Q: What does r²SCAN+rVV10 give for Ga2S3 (Cmc21)?
A: The mean Bader basin volume (Ga) is 11.4 Å³ and the mean Bader basin volume (S) is 25.7 Å³.